pristine TiN(100), reaction MoO2Cl2 → MoO2Cl* + Cl* at a full inhibitor layer of butyltrihydroxysilane (bound by Si(nBu)(OH)3 → SiC4H11O3* + ½ H2; 5.6 per nm²), 1.78 nm² supercell, gas pressure 10 Pa by transition-state theory on r²SCAN+rVV10 (remark: not checked against measurements; from a constrained structure, not a true saddle; its electronic state is in doubt; with estimated vibrations) -> base-10 logarithm of the Arrhenius A factor for reaction from the adsorbed precursor state in s⁻¹ at 400 °C 10.5, lg(k/s⁻¹) for the reaction starting from the adsorbed state, 400 °C -30.3
(2×1)-reconstructed Si(100) carrying one H on every dimer atom, etch step (*Ge)2(*GeH)SiH + H(g) → (*Ge)(*GeH)SiH2 + *Ge• (H• breaking the Si-Ge back bond, from the Si side; Ge in place of three of the site's Si neighbours), periodic surface cell, 1.18 nm² in area by r²SCAN+rVV10 -> bond length of the newly formed Si–H bond in the product state 1.50 Å
isolated slab with 6 metal-atom layers built from bulk P42/nmc HfO2 in the (110) orientation, hkl in the 3.6 × 3.6 × 5.2 Å cell setting, 1 HCl/26 Å² adsorbed on each face by HSE06 on r²SCAN+rVV10 geometries (remark: not checked against measurements) -> bulk energy difference ΔE, parent phase minus monoclinic (P21/c) phase 154.7 meV per cation
amorphous In-Ga-Zn oxide (In:Ga:Zn = 5:1:3), In atom (neighbours O at 2.04, 2.20, 2.21, 2.35 and 2.43 Å; H at 1.89 Å; nearest metal Zn at 3.18 Å; 1.89 Å from the defect) at an O vacancy holding one H (charge +1; as H on metal; the missing O was bonded to 3 In and 1 Zn; nearest metals Zn at 1.6 Å, In at 2.1 Å, In at 2.6 Å, Zn at 3.0 Å and In at 3.0 Å) by LAK ΔSCF on r²SCAN geometries (remark: not checked against measurements; a learned potential made the glass; without the cell's charged background, about 0.2 eV higher per unit of positive charge) -> In 3d BE shift vs. mean In BE of the defect-free film 0.20 eV
a-Si3N4 with 4.3 NH2/nm² and 4.3 NH/nm², reaction [C11H19O2]* + HfCl4 → Cl* + [C11H19O2]HfCl3 at a full inhibitor layer of 2,2,6,6-tetramethyl-3,5-heptanedione (enol) (bound by Hthd + NH2* → C11H19O2* + NH3; 1.7 per nm²), less one molecule per cell,, 1.16 nm² of surface per supercell by ωB97M-V//r²SCAN+rVV10 (remark: not checked against measurements; its edge-sharing tetrahedra may be unusually reactive; one patch of a glass that a learned potential made; the reference layer relaxed to a lower form; the slab has a lower form) -> energy of the transition state with respect to the separated reactants 0.45 eV, E_TS − E_IS, with the adsorbed state as initial state (IS) 2.71 eV, reaction energy with the products still adsorbed, referenced to the separated reactants -1.68 eV, ΔE_r for non-interacting reactants going to non-interacting products -0.41 eV
aluminum (Fm-3m), freestanding 0.4 nm thick membrane with (100) surface orientation, made, thickness of 2 atomic planes by PBEsol on rescaled r²SCAN geometries -> density of states at the Fermi level 0.514 states/(eV atom)
Al substituting for Cu at the asymmetric 37° grain boundary (-4 -3 5)/(-1 0 1) in θ-CuAl2, areal antisite concentration of 1.73 nm⁻², lowest-energy geometry obtained by LAK + Landauer transport (remark: the same calculation in r2SCAN missed its lab check on pure metals' clean boundaries; includes any change in the boundary's own structure) -> ΔRA relative to the clean boundary -0.054 fΩ m²
titanium disilicide (Cmcm), Ni dopant on a Si site, Wyckoff 4c site of Si, shortest interatomic distance 2.51 Å (to Si) by PBEsol + defect scattering theory (remark: not checked against measurements) -> average residual resistivity per at.% over crystal directions, dilute limit 42.5 μΩ cm per at.%
extra La atom in FSG dielectric (SiOF) (7% F), for q = 0, averaged over cells with only the lowest-energy site of each counted by DFT (r2SCAN) (remark: not checked against measurements; the glass is a bond-switching model) -> insertion energy relative to bulk La 0.34 eV, solution energy with a gas-phase La atom as reference -3.59 eV
COH(ads) → OH(ads) + C(ads) on Rh(211) by rev-vdW-DF2 -> carbon-oxygen distance in the activated complex (bond being broken) 2.07 Å, absolute value of the transition-state imaginary frequency, frozen slab 282 cm^-1, net adsorbate charge at the transition state from Bader analysis -0.70 e, ZPE correction to E_a,fwd -0.06 eV
nickel, Cr at a substitutional site by DFT (PBEsol) (remark: the same calculation in RPBE missed its lab check) -> diagonal component of the isotropic elastic dipole tensor, P_11 = P_22 = P_33 (positive for lattice expansion) 0.6 eV
beryllium (P6_3/mmc), brittle cleavage parallel to the (01-12) crystallographic plane, interlayer spacing 0.44 Å at the cleavage plane by DFT (r2SCAN) (remark: not checked against measurements) -> ideal work of separation to form two surfaces relaxed with (1×1) periodicity 4.62 J/m², unrelaxed cleavage energy (total for both faces) 4.84 J/m², theoretical cohesive strength for rigid-block separation 40.4 GPa, critical opening δ_c at peak cohesive stress 0.6 Å, rigid W_sep per broken bond 0.36 eV
monolayer NbOBr2 in the NbOI2 structure, under -2% biaxial strain, relaxed from a polar initial structure by DFT (PBEsol) (remark: not checked against measurements; it has no polar well) -> VBM relative to the vacuum level above -5.665 eV, energy of the conduction band bottom with the top-side vacuum level set to zero -4.932 eV
gaseous Ta(NtBu)(NEt2)3, name: (tert-butylimido)tris(diethylamido)tantalum (TBTDET) by binary-encounter-Bethe (BEB) theory on Hartree-Fock orbitals with an ωB97M-V threshold (remark: not checked against measurements; Hartree-Fock's electronic state may differ from DFT's) -> σ_max (total electron-impact ionization) 55.3 Å², energy of the electron-impact ionisation cross-section maximum 76 eV
gaseous Hf(OMe)4(CO)⁺, doublet, cation of: carbonyltetramethoxohafnium by ωB97X-D3(BJ) -> maximum bond angle θ(O-Hf-O) 121 degrees
gaseous C4F10⁺, doublet, cation of: decafluorobutane by ωB97X-D3(BJ) -> minimum Hirshfeld atomic charge q(F) -0.03 e, most positive fluorine Hirshfeld atomic charge 0.05 e, minimum Hirshfeld atomic charge q(C) 0.23 e, most positive carbon Hirshfeld atomic charge 0.26 e, lowest spin population on an individual fluorine atom from Hirshfeld analysis 0.00, maximum Hirshfeld atomic spin population for F 0.09
Pt (Fm-3m), Sc on Pt's site by DFT (PBEsol) (remark: this method missed its lab check) -> diagonal component of the isotropic elastic dipole tensor, P_11 = P_22 = P_33 (positive for lattice expansion) 3.3 eV
pre-reactive complex for gas-phase ligand exchange between WOF4 and SiH2Cl2 to form WOClF3 and SiH2ClF, total electron spin 0 by ωB97X-D3(BJ) -> W–F distance (bond broken in the reaction) 1.87 Å, MBO of the W–F bond that breaks in the reaction 0.93, Si–Cl distance (bond broken in the reaction) 2.08 Å, MBO of the Si–Cl bond that breaks in the reaction 1.00, W-Cl bond distance (bond that forms during the reaction) 2.89 Å, W-Cl Mayer bond order (bond formed by the reaction) 0.22
diamond (carbon), Al at a substitutional site complexed with N at a substitutional site, charge 0, atom: Al with 1 N at 1.76 Å and 3 C at 1.76 Å, part of the defect by r²SCAN ΔSCF (remark: such values missed their lab check, which had only other elements) -> Al 2p core-level binding energy shift relative to substitutional Al on the C site in charge state -1 1.81 eV, initial-state component of the Al 2p XPS chemical shift, referenced to aluminum substituting for carbon in the -1 charge state 1.70 eV, core-hole screening contribution to the Al 2p binding-energy shift with respect to substitutional Al_C with charge -1 0.11 eV
gas-phase reaction ZrCl(OiPr)3 → ZrCl(OiPr)2 + OiPr by r²SCAN-D4//PBE0-D3(BJ) (remark: not checked against measurements) -> bond dissociation energy at 298 K (as an enthalpy) 463.4 kJ mol⁻¹
IrGe4 (P3_121), r²SCAN geometry by DFT (r2SCAN) -> mean Fermi velocity v_F 3.60 ×10⁵ m/s
the gas-phase ligand exchange WH2Cp2 + AlH3 → WH3Cp + AlH2Cp by r²SCAN-D4//ωB97X-D3(BJ) (remark: not checked against measurements; one step's saddle wasn't found in DFT; strong spin-orbit coupling is left out) -> singlet TS enthalpy at 298 K with respect to the isolated reactants (step 1 of 2) 46.6 kJ mol⁻¹
extra Bi atom in organosilicate glass (SiCOH) whose bridges are one-quarter CH2, charge state q = +2, electron chemical potential at midgap, average over the cells' most stable sites by HSE06 on r²SCAN geometries (remark: not checked against measurements; the glass is a bond-switching model) -> solution energy with a gas-phase Bi atom as reference 2.93 eV
adsorbate-free Co(0001) surface, ordered monolayer of the amine C6H7N (R-NH2 → RNH2*, R = phenyl), coverage 3.17 molecules nm⁻², 1 per surface cell by BEEF-vdW on rev-vdW-DF2 geometries (remark: not checked against measurements; uncertain by about 0.2 μB) -> spin moment of the ferromagnetic slab after coating minus that before -0.2 μB per molecule
hydroxyl-covered α-Al2O3(0001) surface bearing 15.3 bridging OH groups nm⁻², reaction O-Hf(NEtMe)3* + H2O → O-Hf(NEtMe)2(OH)* + HNEtMe (co-reactant's ligand exchange; following O-H* + Hf(NEtMe)4 → O-Hf(NEtMe)3* + HNEtMe; the grafted Hf is bonded to one O and two OH of the surface), slab model with a 1.37 nm² lateral cell by r²SCAN+rVV10 (remark: not checked against measurements) -> adsorption energy prior to reaction, negative for binding -0.66 eV, energy change on going from the separated reactants to the separated products -0.72 eV, reaction energy at the most stable site found, from separated reactants to separated products -0.81 eV, product-complex energy relative to the separated reactants (products adsorbed, not yet desorbed) -1.30 eV, energy cost of desorbing the gaseous product from the surface 0.57 eV
N + Cr system (two neutral atoms in free space), energetically most favorable electronic state identified by scalar-relativistic r²SCAN -> energy of the highest occupied orbital at an internuclear distance of 0.35 Å -2.89 eV, energy of the highest occupied orbital at an internuclear distance of 0.4 Å -2.92 eV, energy of the highest occupied orbital at an internuclear distance of 0.45 Å -2.93 eV, energy of the highest occupied orbital at an internuclear distance of 0.5 Å -2.95 eV, energy of the highest occupied orbital at an internuclear distance of 0.6 Å -3.07 eV, energy of the highest occupied orbital at an internuclear distance of 0.7 Å -3.04 eV
the aqueous cleavage of the Si-Ge bond of SiH2(OH)-Ge(GeH3)3 (a cluster model of SiGe) by HF2⁻, 3 further explicit waters, etchant at 1 mol/L, associative path by ωB97M-V/SMD//B3LYP-D4 (remark: this method missed its lab check; ωB97M-V's barriers for Ge and SiGe are far above those from measured etch rates) -> effective activation Gibbs energy at 25 °C (maximum rise above the lowest preceding minimum, reactants included) 50.9 kJ mol⁻¹, log₁₀(k_TST/s⁻¹) per bond (25 °C, [etchant] = 1 M) 3.9, log10 k_Eyring (second order, per bond, k in L mol⁻¹ s⁻¹, dilute limit, 25 °C) 3.9
O2 molecule at an interstitial site in amorphous InGaZnO with an In:Ga:Zn ratio of 3:2:1, next to a cavity, relaxed structure at charge 0: triplet O2 bound to Zn through one O at 2.36 Å, second O not metal-bound by hybrid DFT (HSE06) (remark: a learned potential made the glass; not checked against measurements, and a related check on crystals missed; one site in one model) -> E_CBM - E(0/2-) 0.54 eV, E_CBM - E(0/1-) 0.57 eV, E_CBM - E(1-/2-) 0.51 eV
the gas-phase dissociative electron attachment e⁻ + SiH3(OSiMe3) → SiH3⁻ + OSiMe3 by CCSD(T)//ωB97X-D3(BJ) (remark: not checked against measurements) -> thermodynamic threshold energy at 0 K 4.19 eV
a-GaZnO (Ga:Zn = 5:1), Ga atom (bonded to 5 O; 3.17 Å from the defect) at interstitial H (charge -1; as a hydroxyl; nearest metals Ga at 2.3 Å, Zn at 2.8 Å, Ga at 3.0 Å, Ga at 3.1 Å and Ga at 3.1 Å) by DFT (r2SCAN) (remark: such values missed their lab check; a learned potential made the glass; metals trap two of the electrons, and in HSE06 such forms are almost never as stable as charge +1) -> ⁷¹Ga quadrupolar coupling constant C_Q 19.9 MHz, electric field gradient asymmetry parameter 0.10
ordered Hf0.5Zr0.5O2 (P-1), B dopant on a Hf site, ordered phase of the alloy by hybrid DFT (HSE06) -> nearest-neighbour B–O distance, charge state +3 1.39 Å, magnitude of the B displacement from its lattice site for defect charge +3 1.26 Å, nearest-neighbour B–O distance, charge state -1 1.37 Å, magnitude of the B displacement from its lattice site for defect charge -1 1.28 Å
amorphous InGaZnO4 of low density (5.24 g/cm³), O atom (bonded to 1 In, 1 Ga and 2 Zn; 2.61 Å from the defect) at an O vacancy holding one H (charge -1; as H on metal; the missing O was bonded to 2 Ga and 1 Zn; nearest metals Ga at 1.4 Å, Ga at 1.4 Å, Zn at 1.9 Å, Ga at 3.8 Å and In at 3.8 Å) by DFT (r2SCAN) (remark: not checked against measurements; a learned potential made the glass; metals trap two of the electrons, and in HSE06 such forms are almost never as stable as charge +1; without the cell's charged background, about 0.2 eV higher per unit of positive charge; with the core hole its sign may differ) -> initial-state ΔBE(O 1s) vs. the O mean in the defect-free film -0.12 eV, ΔE_B(O 1s, initial state) with respect to the same site in the defect-free cell -0.09 eV